Calculations on BaZnC2O6 in #166 with PBEsol yield an average electron effective mass of 0.64 m₀.
With LDA, we obtain for rubidium dibromoiodide in #166 (ε_[0001] = -1.2%, uniaxial) a mean atomic volume of 49 A^3/atom.
Calculations on V5MnFe4 in #123 with SevenNet-l3i5 (machine-learned potential) yield an enthalpy of formation of -0.2 eV per atom.
With r²SCAN+rVV10, we obtain for SiSbTe3 in P1 an enthalpy of formation of 0.0 eV per atom.